First-principles data

* Ag3Ge2NaO6 (P6322), gap: HSE06, wavelength: 589, thickness: 500: r²SCAN with independent particles and HSE06's gap polarization anisotropy of the absorption onset 0.16 eV, absorption coefficient at 589 nm 0.01 per μm, maximum theoretical power conversion efficiency (PCE) of a solar absorber layer 500 nm thick 4.6 %, independent-particle electronic dielectric constant 4.92
* Cs6GaInNb8O48W8 (P1), gap: HSE06, wavelength: 589, thickness: 500: r²SCAN+U with independent particles and HSE06's gap polarization anisotropy of the absorption onset 0.12 eV, absorption coefficient at 589 nm 0.00 per μm, maximum theoretical power conversion efficiency (PCE) of a solar absorber layer 500 nm thick 1.4 %, independent-particle electronic dielectric constant 4.75, Abbe number Vd 15.3
* Sr6Ti4IrNbV12O48 (P-1), gap: G0W0, wavelength: 589, thickness: 500: r²SCAN with independent particles and G0W0's gap polarization anisotropy of the absorption onset 1.05 eV, absorption coefficient at 589 nm 0.00 per μm, maximum theoretical power conversion efficiency (PCE) of a solar absorber layer 500 nm thick 12.8 %, independent-particle electronic dielectric constant 4.41
* Hf22MgN16O24U (Pm), gap: own, wavelength: 589, thickness: 500: r²SCAN with independent particles and r²SCANh's gap polarization anisotropy of the absorption onset 0.59 eV, absorption coefficient at 589 nm 0.00 per μm, maximum theoretical power conversion efficiency (PCE) of a solar absorber layer 500 nm thick 4.0 %, independent-particle electronic dielectric constant 4.87
* GaNa3O5Si (Pna21), gap: HSE06, wavelength: 589, thickness: 500: r²SCAN with independent particles and HSE06's gap polarization anisotropy of the absorption onset 0.30 eV, absorption coefficient at 589 nm 0.00 per μm, maximum theoretical power conversion efficiency (PCE) of a solar absorber layer 500 nm thick 0.0 %, independent-particle electronic dielectric constant 2.51, Abbe number Vd 49.0
* Cl2DyLaO2 (P4/nmm), gap: HSE06, wavelength: 420, thickness: 500: r²SCAN+rVV10 with independent particles and HSE06's gap polarization anisotropy of the absorption onset 0.25 eV, absorption coefficient at 420 nm 0.00 per μm, maximum theoretical power conversion efficiency (PCE) of a solar absorber layer 500 nm thick 0.0 %, independent-particle electronic dielectric constant 3.91, Abbe number Vd 46.4
* Li8Ca5MgSi4N12 (P2/m), gap: HSE06, wavelength: 589, thickness: 500: r²SCAN with independent particles and HSE06's gap polarization anisotropy of the absorption onset 0.23 eV, absorption coefficient at 589 nm 0.00 per μm, maximum theoretical power conversion efficiency (PCE) of a solar absorber layer 500 nm thick 0.0 %, independent-particle electronic dielectric constant 4.28, Abbe number Vd 27.0
* Ge2N8SiTiZn4 (P2), gap: HSE06, wavelength: 589, thickness: 500: r²SCAN with independent particles and HSE06's gap polarization anisotropy of the absorption onset 0.06 eV, absorption coefficient at 589 nm 0.00 per μm, maximum theoretical power conversion efficiency (PCE) of a solar absorber layer 500 nm thick 0.0 %, independent-particle electronic dielectric constant 5.37, Abbe number Vd 23.3
* B6LiSi (Cmce), gap: HSE06, wavelength: 589, thickness: 500: r²SCAN with independent particles and HSE06's gap polarization anisotropy of the absorption onset 0.04 eV, absorption coefficient at 589 nm 0.00 per μm, maximum theoretical power conversion efficiency (PCE) of a solar absorber layer 500 nm thick 4.6 %, independent-particle electronic dielectric constant 7.78